Simulation summary

Ru (P63/mmc), Os_Ru by DFT-r2SCAN -> QTAIM atomic charge q(Os) -0.12 e, local magnetic moment on Os 0 μ_B, V_rel 0.5 Å^3, closest Os-Ru contact 2.64 angstrom